First-principles data

| Crystal | Space group | Theory | Density of electronic states at ε_F [per eV per atom] |
|---|---|---|---|
| HfIrIn | P-62m | DFT-r2SCAN | 0.31 |
| Mg2Co5AlB2 | P4/mbm | DFT-r2SCAN | 0.40 |
| Y2Al3Sn4 | Cmce | DFT-r2SCAN | 0.32 |
| Sc3NiB7 | Cmcm | DFT-r2SCAN | 0.30 |
| Na4Pu3HfS8 | R-3m | DFT-r2SCAN | 0.50 |
| CuPtSe4 | P2/m | DFT-r2SCAN | 0.42 |
| La6InBi2Te3 | C2/m | r²SCAN+rVV10 | 0.37 |
| Li6Sr3Pb5 | Immm | DFT-r2SCAN | 0.32 |
| ScMo5 | C2/m | DFT-r2SCAN | 0.64 |
| Zr (zirconium) | P63/mmc | DFT-r2SCAN | 1.35 |
| CeCrPO | P4/nmm | DFT-r2SCAN | 0.73 |
| Pu (plutonium) | P21/m | DFT-r2SCAN | 1.92 |
| La10Si17 | Imm2 | DFT-r2SCAN | 0.33 |
| Ti3MoRh | Cmcm | DFT-r2SCAN | 0.72 |
| BaCa2Pd2 | C2/m | DFT-r2SCAN | 0.49 |
| Zr3Ti2In3 | P63/mcm | DFT-r2SCAN | 0.63 |
| K2Fe4Cm2O11 | Cmmm | r²SCAN+U | 0.15 |
| YWFe11 | Imm2 | DFT-r2SCAN | 0.61 |
| ZrZn4 | Fm-3m | DFT-r2SCAN | 0.23 |
| Ti4VBi2 | I4/mcm | DFT-r2SCAN | 0.85 |
| SrNi4Si6 | I-42m | DFT-r2SCAN | 0.34 |
| TaNi2Rh | Amm2 | DFT-r2SCAN | 0.31 |
| La4Co3Ge8 | Pmm2 | DFT-r2SCAN | 0.49 |
| YGa2 | I41/amd | DFT-r2SCAN | 0.43 |